DFT results

| Formula | Case | Theory | Remark | Result |
|---|---|---|---|---|
| β-Si₃N₄(0001) with 6.0 NH₂/nm² and 6.0 NH/nm² | gain peak (mostly the symmetric N-H stretch of hydrogen-bonded NH2 bonded to two Si) in the infrared difference spectrum (after less before, reacting groups only, field normal to the surface, 20 cm-1 line width) of the step N-MoF5* + NH3 → N-MoF4(NH2)* + HF (earlier: MoF6 binds at N-H and loses F as HF; one surface proton had also moved), cell covering 1.5 square nanometres | r2SCAN+rVV10 | not checked against measurements; the product may have lower forms | ΔIIR gained per cell (equal-height single line) 99 km/mol |
| amorphous InGaZnO4 (cooled at 270 K/ps) | Ga atom (bonded to 5 O; 3.61 Å from the defect) at interstitial H (charge -1; as a hydroxyl; nearest metals Ga at 2.2 Å, In at 2.6 Å, In at 2.6 Å, Zn at 2.9 Å and In at 3.4 Å) | LAK on r2SCAN geometries | such values missed their lab check; a learned potential made the glass; it may ionize in a larger cell; metals trap two of the electrons, and in HSE06 such forms are almost never as stable as charge +1 | ⁷¹Ga quadrupole coupling constant (C_Q) 12.2 MHz |
| amorphous SiO₂ with 4.1 OH/nm² | reaction O-H* + MoCl5 → O-MoCl4* + HCl at a full inhibitor layer of dichlorodimethylsilane (bound by SiMe2Cl2 + H* → SiC2H6Cl* + HCl; 2.8 per nm²), less one molecule per cell,, cell footprint 1.45 nm², gas pressure set to 10 Pa | transition-state theory on optB88-vdW//r2SCAN+rVV10 | not checked against measurements; one patch of a glass that a learned potential made; the slab has a lower form; with estimated vibrations | log10(r_net / s⁻¹) per site at 250 °C, competing reactions neglected -1.6; log10(r_net / s⁻¹) per site at 400 °C, competing reactions neglected -1.5; log10(r_net / s⁻¹) per site at 550 °C, competing reactions neglected -1.4 |
| amorphous phase of In-Ga-Zn-O with 2:1:2 cation stoichiometry | O atom (bonded to 1 In and 2 Zn; to 2 In and 1 Zn without the defect; 3.01 Å from the defect) at an O vacancy (charge +2; the missing O was bonded to 1 Ga and 3 Zn; nearest metals Ga at 2.1 Å, Zn at 2.2 Å, Zn at 2.3 Å, Zn at 2.7 Å and Zn at 3.2 Å) | HSE06 on r2SCAN geometries | such values missed their lab check; a learned potential made the glass; includes a lasting rearrangement of the glass | ¹⁷O QCC (C_Q) 2.57 MHz |
| reaction Al(acac)(CH3)* → Al(acac)* + CH3* on Mo(110) | acac: acetylacetonate | rev-vdW-DF2 | - | d(Al–C) at the transition state for the bond being cleaved 2.62 Å; transition-state imaginary-mode wavenumber with immobile slab atoms, sign dropped 149 cm⁻¹; net adsorbate charge at the transition state from Bader analysis -1.25 e; zero-point energy correction to the forward activation energy -0.07 eV |
| amorphous In-Zn oxide (In:Zn = 1:2) | H atom (neighbours Zn at 1.65 Å (which has 3 O), In at 1.86 Å (4 O); nearest O at 2.59 and 2.60 Å) at interstitial H (charge -1; as H on metal; nearest metals Zn at 1.6 Å, In at 1.9 Å, Zn at 2.7 Å, Zn at 2.8 Å and Zn at 2.8 Å) | HSE06 on r2SCAN geometries | such values missed their lab check, which had only other elements; a learned potential made the glass; the structure isn't a minimum in HSE06; usually not the lowest form at this charge | ²H C_Q 0.055 MHz; quadrupole asymmetry parameter η 0.63 |
| Σ59 (7-13)[11-2] symmetric tilt grain boundary in fcc Ag | - | DFT (r2SCAN) | - | smallest distance between two Ag atoms 2.63 Å |
| the gas-phase reaction Al(CH3CH(CH3)O)(N(CH3)2)2 → Al(N(CH3)2)2 + CH3CH(CH3)O | - | r2SCAN-D4//PBE0-D3(BJ) | not checked against measurements | reaction enthalpy at 298 K 454.2 kJ mol⁻¹ |
| neutral Si atom interacting with a neutral Pd atom in vacuum | spin treatment: unrestricted, state: lowest found | scalar-relativistic r2SCAN | - | ⟨S**2⟩ at r = 1.8 Å 0.00; ⟨S**2⟩ at r = 2 Å 0.00 |
| rhombohedral Ni₃Se₂ | relaxed using the r2SCAN functional | r2SCAN + Boltzmann transport with a constant mean free path | not checked against measurements | Δρ⊥/ρ0 (orbital, averaged over three axes, Bλ = 100 T·nm) 0.47 %; Δρ⊥/ρ0 (orbital, averaged over three axes, Bλ = 1000 T·nm) 19 %; orbital magnetoresistance with field parallel to current (average of three axes, B times mean free path = 100 T nm) 0.14 %; orbital magnetoresistance with field parallel to current (average of three axes, B times mean free path = 1000 T nm) 5.1 % |
| H₂O₂/Rh(111) | - | detailed balance with unit sticking on rev-vdW-DF2 | this method missed its lab check on binding energies; some starts fell apart, so it may be short-lived | log10 of the rate constant for desorption in s⁻¹ at 200 °C 9.1; log10 of the rate constant for desorption in s⁻¹ at 300 °C 10.2; log10 of the rate constant for desorption in s⁻¹ at 400 °C 10.9 |
| Σ13(431)[-111] symmetric tilt GB in fcc Cu | - | RPBE | the same calculation in r2SCAN missed its lab check | grain boundary energy 0.760 J/m2 |
| a (001) superlattice of rutile TiO2 and HfO2 | 3 and 3 cation planes in turn, stress-free, space group Amm2, the ideal rutile cell's axes a ≤ b | DFT (LDA) | not checked against measurements; functionals give different space groups | lattice constant a 4.680 Å; b 4.680 Å; lattice parameter c 3.061 Å; V_cell/Z 33.52 Å³; maximum deviation of the cell angles from 90° 0.3 degrees |
| amorphous phase of In-Ga-Zn-O with 3:1:2 cation stoichiometry | O atom (bonded to 1 Ga and 3 Zn; 3.28 Å from the defect) at an O vacancy holding one H (charge +1; as H on metal; the missing O was bonded to 3 In and 1 Zn; nearest metals Zn at 1.8 Å, In at 2.1 Å, In at 2.5 Å, In at 2.6 Å and Zn at 3.6 Å) | DFT (r2SCAN) | such values missed their lab check; a learned potential made the glass | ¹⁷O QCC (C_Q) -1.96 MHz; quadrupole asymmetry parameter η 0.41 |
| wurtzite GaN with Sr on 12.5% of the cation sites and Ge on 12.5% of the cation sites | stress-free, one quasi-random Ga36Sr6Ge6N48 cell, single domain | hybrid DFT (HSE06) | the same calculation in r2SCAN+rVV10 missed its lab check | piezoelectric coefficient d33 3.1 pm/V; piezoelectric coefficient d31 -1.5 pm/V; piezoelectric coefficient d15 -3.9 pm/V; d33,f of a substrate-clamped film along the c axis 2.17 pm/V |
| gas-phase dissociation Ta(O)Me⁺ → TaO + CH3⁺ | - | ωB97M-V//ωB97X-D3(BJ) | not checked against measurements | ΔE of dissociation at 0 K 4.97 eV |
| Si(110) slab with H atoms on the remaining surface sites | band of the symmetric Si-Cl stretch of Cl bonded to Si (one mode per cell) at the reacting site after the step SiH2Cl2(g) → SiHCl2* + H* (at two bonded surface atoms (bare Ge and bare Ge)), cell covering 1.3 square nanometres | rev-vdW-DF2 | not checked against measurements; the product may have lower forms | out-of-plane IR intensity per cell 37 km/mol |
| the gas-phase ion-pair formation e⁻ + GeClI2 → GeI2⁺ + Cl⁻ + e⁻ | - | ωB97M-V//ωB97X-D3(BJ) | not checked against measurements | minimum energy thermochemically required for the reaction at 0 K 7.59 eV |
| reaction B₂H₆(g) + e⁻ → BH₃⁺(g) + BH₃(g) + 2e⁻ | - | ωB97M-V//ωB97X-D3(BJ) | not checked against measurements | minimum energy thermochemically required for the reaction at 0 K 13.49 eV |
| single Ta adatom on a free-standing pristine 1H-MoS₂ monolayer | - | rev-vdW-DF2 on r2SCAN+rVV10 geometries | the same calculation in r2SCAN+rVV10 missed its lab check | ΔETS for atom permeation, referenced to the gas-phase atom -1.30 eV |
| wurtzite-type AlN with calcium substituted on 16.7% and vanadium on 8.33% of the cation sites | cell and ions relaxed to zero stress, single Al₃₆Ca₈V₄N₄₈ SQS cell | DFT (r2SCAN) | - | static dielectric constant perpendicular to c at fixed strain 10.30; low-frequency dielectric constant for E ∥ c, clamped cell 11.79 |
| an extra Ru atom in fluorosilicate glass (SiOF) with 7% F | Fermi level at mid-gap | r2SCAN+rVV10 on r2SCAN geometries | not checked against measurements; the glass is a bond-switching model | thermodynamically stable charge state 1 e |
| reaction Co(Me-amd)2(g) + 4/3 AlH(CH3)2(g) → CoAl(s) + 1/3 AlH2(Me-amd)(g) + 5/3 CH3CN(g) + 13/6 C2H4(g) + 5/3 HCN(g) + 25/6 H2(g) | Me-amd: N,N'-dimethylacetamidinate | ωB97M(2) with measured sublimation enthalpies and rev-vdW-DF2's formation energy of the solid | the same calculation in ωB97M-V missed its lab check | heat of reaction at 298 K (ΔH) 2.20 eV |
| TiF4 adsorbed on hydroxylated monoclinic HfO2(-111), with 2.3 terminal OH and 2.3 bridging OH per nm² | coverage 0.76 per nm², intact | RPBE-D3//r2SCAN+rVV10 | not checked against measurements; distant slab atoms move, so it may depend on the cell's size | E_ads (negative for stable adsorption) -1.84 eV |